DFT results

reduced-density amorphous InGaZnO$_{4}$ (ρ = 5.53 g cm⁻³), 96 O atoms, non-defective cell, melt-quench realization 5
functional: LAK on r2SCAN geometries
remark: such values missed their lab check; a learned potential made the glass
site-averaged absolute value of C_Q for ¹⁷O (all O sites): 3.50 MHz
mean absolute ¹⁷O quadrupolar coupling constant C_Q over the 50 sites coordinated by 3 metal atoms: 4.42 MHz
mean absolute ¹⁷O quadrupolar coupling constant C_Q over the 45 sites coordinated by 4 metal atoms: 2.42 MHz